Simulation summary

With r2SCAN with HSE06 band edges, we obtain for Sn substituting for In in stannite CuZn<sub>2</sub>InSe<sub>4</sub> (optimal growth conditions for forming the defect) a ΔE<sub>f</sub>(q = +1) with the Fermi energy at the VBM of -0.36 eV, a ΔE<sub>f</sub>(q = 0) with the Fermi energy at the VBM of 0.85 eV and a ΔE<sub>f</sub>(q = -1) with the Fermi energy at the VBM of 2.41 eV.

Calculations on Fe on Hf's site in HfS2 (R-3m) (in the growth that favours it most) with r2SCAN+rVV10 with HSE06 band edges yield a ΔE<sub>f</sub>(q = +2) with the Fermi energy at the VBM of 2.41 eV, a ΔE<sub>f</sub>(q = +1) with the Fermi energy at the VBM of 1.45 eV, a ΔE<sub>f</sub>(q = 0) with the Fermi energy at the VBM of 1.75 eV, a ΔE<sub>f</sub>(q = -1) with the Fermi energy at the VBM of 2.40 eV and a ΔE<sub>f</sub>(q = -2) with the Fermi energy at the VBM of 3.89 eV.

With r2SCAN with HSE06 band edges, we obtain for C substituting for As in Ti<sub>2</sub>Ir<sub>2</sub>BiAs (Pm) (1a position (0.99, 0, 0.51), optimal growth conditions for forming this defect) (remark: further charges may be stable) a ΔE<sub>f</sub>(q = 0) with the Fermi energy at the VBM of 5.29 eV and a ΔE<sub>f</sub>(q = -1) with the Fermi energy at the VBM of 5.60 eV.

With r2SCAN with HSE06 band edges, we obtain for Sn on Ga's site in Cu3Ga3SiSe8 (P-4) (site 2g at 0 0.5 0.74, in the growth that favours it most) a ΔE<sub>f</sub>(q = +1) with the Fermi energy at the VBM of -0.33 eV, a ΔE<sub>f</sub>(q = 0) with the Fermi energy at the VBM of 1.00 eV and a ΔE<sub>f</sub>(q = -1) with the Fermi energy at the VBM of 2.64 eV.

With r2SCAN with HSE06 band edges, we obtain for N vacancy in Li8N2Te (I41md) (in the growth that favours it most) a ΔE<sub>f</sub>(q = -3) with the Fermi energy at the VBM of 13.04 eV.

With r2SCAN with HSE06 band edges, we obtain for W substituting for Si in beta-SiC (optimal growth conditions for forming the defect) a ΔE<sub>f</sub>(q = +1) with the Fermi energy at the VBM of 2.54 eV, a ΔE<sub>f</sub>(q = 0) with the Fermi energy at the VBM of 4.43 eV and a ΔE<sub>f</sub>(q = -1) with the Fermi energy at the VBM of 7.30 eV.

With r2SCAN+rVV10 with HSE06 band edges, we obtain for an O antisite on the I site in TmOI (P4/nmm) (optimal growth conditions for forming the defect) a ΔE<sub>f</sub>(q = +1) with the Fermi energy at the VBM of 2.28 eV, a ΔE<sub>f</sub>(q = 0) with the Fermi energy at the VBM of 3.64 eV and a ΔE<sub>f</sub>(q = -1) with the Fermi energy at the VBM of 4.50 eV.

Calculations on a vacant Ti site in Ti<sub>2</sub>Pt<sub>2</sub>SnSi (Pm) (1b site (0.63, 0.5, 0.88), under growth conditions most favorable to the defect) with r2SCAN with HSE06 band edges yield a ΔE<sub>f</sub>(q = -4) with the Fermi energy at the VBM of 4.94 eV.

Calculations on interstitial F in WOF4 (I4) (in the growth that favours it most) with r2SCAN+rVV10 with HSE06 band edges yield a ΔE<sub>f</sub>(q = +2) with the Fermi energy at the VBM of -0.35 eV, a ΔE<sub>f</sub>(q = +1) with the Fermi energy at the VBM of 1.17 eV, a ΔE<sub>f</sub>(q = 0) with the Fermi energy at the VBM of 2.83 eV and a ΔE<sub>f</sub>(q = -1) with the Fermi energy at the VBM of 6.17 eV.

With r2SCAN with HSE06 band edges, we obtain for a vacant S site in Bi<sub>3</sub>In<sub>4</sub>S<sub>10</sub> (P-1) (2i, frac. coords. 0.37 0.52 0.9, growth conditions minimizing the defect's E<sub>form</sub>) (remark: further charges may be stable) a ΔE<sub>f</sub>(q = -2) with the Fermi energy at the VBM of 2.92 eV.

With r2SCAN with HSE06 band edges, we obtain for a vacant O site in alpha-SrSiO<sub>3</sub> (C2/c) (8f position, fractional coordinates 0.22, 0.41, 0.38, synthesis conditions most favouring the defect) (remark: further charges may be stable) a ΔE<sub>f</sub>(q = +2) with the Fermi energy at the VBM of -3.44 eV, a ΔE<sub>f</sub>(q = +1) with the Fermi energy at the VBM of -1.92 eV and a ΔE<sub>f</sub>(q = 0) with the Fermi energy at the VBM of 1.02 eV.

With r2SCAN with HSE06 band edges, we obtain for a Zn antisite on the Hg site in HgZnS<sub>2</sub> (Cm) (2a position (0, 0, 0), optimal growth conditions for forming this defect) a ΔE<sub>f</sub>(q = +2) with the Fermi energy at the VBM of 0.48 eV and a ΔE<sub>f</sub>(q = 0) with the Fermi energy at the VBM of -0.03 eV.

Calculations on Se substituting for S in Sr<sub>2</sub>P<sub>2</sub>S<sub>6</sub> (P2<sub>1</sub>/c) (crystallographic site 4e at (0.28, 0.69, 0.96), synthesis conditions most favoring the defect) with r2SCAN with HSE06 band edges (remark: further charges may be stable) yield a ΔE<sub>f</sub>(q = +2) with the Fermi energy at the VBM of -0.42 eV, a ΔE<sub>f</sub>(q = +1) with the Fermi energy at the VBM of -0.35 eV and a ΔE<sub>f</sub>(q = 0) with the Fermi energy at the VBM of 0.02 eV.

With r2SCAN with HSE06 band edges, we obtain for a Ta antisite on the Li site in Li<sub>8</sub>Ta<sub>2</sub>O<sub>9</sub> (P-1) (2i, frac. coords. 0.29 0.63 0.05, growth conditions minimizing the defect's E<sub>form</sub>) (remark: further charges may be stable) a ΔE<sub>f</sub>(q = +4) with the Fermi energy at the VBM of -13.29 eV, a ΔE<sub>f</sub>(q = +3) with the Fermi energy at the VBM of -9.65 eV, a ΔE<sub>f</sub>(q = +2) with the Fermi energy at the VBM of -5.99 eV, a ΔE<sub>f</sub>(q = +1) with the Fermi energy at the VBM of -1.39 eV, a ΔE<sub>f</sub>(q = 0) with the Fermi energy at the VBM of 3.18 eV and a ΔE<sub>f</sub>(q = -1) with the Fermi energy at the VBM of 8.47 eV.

Calculations on Tm on Pb's site in PbIBr (Pnma) (in the growth that favours it most) with r2SCAN+rVV10 with HSE06 band edges (remark: further charges may be stable) yield a ΔE<sub>f</sub>(q = +1) with the Fermi energy at the VBM of -1.04 eV and a ΔE<sub>f</sub>(q = -1) with the Fermi energy at the VBM of 4.65 eV.

With r2SCAN+rVV10 with HSE06 band edges, we obtain for the H interstitial in Ga<sub>4</sub>Sb<sub>3</sub>As (I-42m) (optimal growth conditions for forming the defect) a ΔE<sub>f</sub>(q = +1) with the Fermi energy at the VBM of 1.61 eV, a ΔE<sub>f</sub>(q = 0) with the Fermi energy at the VBM of 2.34 eV and a ΔE<sub>f</sub>(q = -1) with the Fermi energy at the VBM of 2.51 eV.